We ran DD-PBE0 on HSE06 geometries on a substitutional copper dopant in Si (charge 0, spin 1/2, about Cs symmetry, nucleus: Si with 1 Cu at 2.28 Å and 3 Si at 2.32 to 2.37 Å, 3.8 Å from the atom with the most spin) (remark: not the lowest state that a search found; not HSE06's ground state; may be spin-contaminated; sensitive to the k-mesh; rough, as it's sensitive to the k-mesh; the isotropic part lacks core polarization) and found that its isotropic ²⁹Si hyperfine coupling a is -26.0 MHz and its axial ²⁹Si hyperfine coupling b (A∥ = a + 2b) is -6.68 MHz.